compound	symmetry	case	theory	remark	calculated bandgap [eV]	measured
tetragonal Ba$_2$MgF$_6$	I4/mmm	+0.75% shear strain between [001] and [100]	HSE	-	9.08	-
MoAsO5	C2/c	at 4 GPa	PBEsol+DMFT	-	0.00	-
orthorhombic LiO$_2$Br	Cmcm	on the lattice of LiO2Cl	DD-RSH-CAM	-	4.66	-
orthorhombic TiTa$_2$NiSi$_4$	Pmm2	at 3 GPa	HSE12s	-	0.00	-
rhombohedral SnGeSeTe	R3m	+1% uniaxial strain along [0001]	rSCAN	-	0.26	-
monoclinic Sr$_3$MoO$_6$	C2/m	-2.25% uniaxial strain along [010]	B3LYP	-	4.03	-
Ag2ZnSnS4	C2	-	HSE	-	1.59	-
tetragonal ScTa$_2$Ga$_4$	I4/mmm	+1.5% biaxial strain in the (001) plane, other dimensions held	LDA+SOC	-	0.00	-
trigonal InGa$_2$TeSe$_2$	P3m1	+1% biaxial strain in the (0001) plane	HSE06+D3	-	0.79	-
tetragonal LuMn$_2$Sn$_2$	I4/mmm	-1.5% biaxial strain in the (100) plane	HISS	not the ground state	0.00	-
tetragonal Sc$_5$MnPd$_4$	P4/mmm	spins alternating (001) planes	HSE	-	0.00	-
triclinic CH$_3$N$_3$O$_2$Se	P$\bar{1}$	on the lattice of CH3N3O2S	HISS	-	5.74	-
triclinic CsRbP$_2$O$_5$	P1	-	DD-r2SCANH	-	7.92	-
monoclinic ordered Hf$_{0.5}$Ti$_{0.5}$O$_2$	Pm	on the lattice of HfZrO4	HSE	-	3.92	Hf0.5Ti0.5O2 (orthorhombic, Pbcn): optical gap 3.42 eV (film, annealed, indirect allowed transition, XPS Hf:Ti 0.38:0.62, optical absorption)
orthorhombic Sn$_7$C	Pmm2	-	HSE	-	0.00	-
monoclinic ordered Mn$_8$Sn$_{0.5}$Ge$_{0.5}$	C2/m	+3.6% uniaxial strain along [010], other dimensions held	HSE	-	0.00	-
triclinic BeZnSiGeAs$_4$	P1	-	GLLB-SC	-	1.29	-
hexagonal cesium cobalt trichloride	P6$_3$/mmc	-	HSE03	-	2.89	-
trigonal AuCuIn$_2$Pb$_4$	P3m1	-	GGA-PBEsol	-	0.00	-
hexagonal Hf$_3$Sc$_3$CoSb$_2$	P$\bar{6}$2m	-	GGA-PBEsol	-	0.00	-
Rb4OsO4	C2/m	-	evGW0@r2SCAN	-	2.94	-
triclinic C$_{14}$H$_4$S$_{12}$	P$\bar{1}$	-	evGW@r2SCAN	-	3.15	-
Rb3KCu2Sb2	Pm	-1.2% uniaxial strain along [100]	r²SCAN	-	1.38	-
LaSn2TaO6	R-3	-	GGA-PBEsol	-	2.31	-